PBE+D3(BJ) run on 2H-AlN, (10-10) surface, film 13.5 angstroms in thickness finished: ionization potential (IP) = 5.6 eV; vs experiment: AlN (P63mc): ionisation energy 9.5 eV (air-exposed epitaxial film, unchanged after sputter and anneal, synchrotron ARUPS)
revPBE run on rock-salt TlI, (001) surface, film 14.2 angstroms in thickness finished: E_surf = 0.0 J/m^2
PBE run on cristobalite-type BAsO4 (I-4, no. 82), (100) surface, film 4.6 angstroms in thickness finished: E_surf = 1.3 J/m^2
PBEsol run on tetragonal Ir-Rh compound Ir3Rh (I4/mmm, no. 139) finished: mean density of states in a window of roughly ±0.4 eV centred on EF = 1.018 states/eV per atom
LDA run on L11 PtPd (R-3m), (11-20) surface, 9.8 Å film (remark: doubtful: it includes the strain energy of another functional's geometry) finished: E_surf = 2.6 J/m^2
rev-vdW-DF2 run on rhombohedral indium gallium sulfide (InGaS2) (R3m, no. 160), ultrathin sheet, 4-layer-thick film (remark: doubtful) finished: ionization potential (IP) = 5.4 eV
r2SCAN run on wurtzite AlAs (P63mc), (11-20) surface, 12.0 Å film (remark: doubtful: it includes the strain energy of another functional's geometry) finished: E_surf = 0.8 J/m^2
PBEsol run on Ag-Zn compound Ag3Zn, film, in (111) orientation,, ~9 Å thick, outermost Ag replaced by Pt (remark: doubtful) finished: mean density of states in a window of roughly ±0.2 eV centred on EF = 0.356 states/eV per atom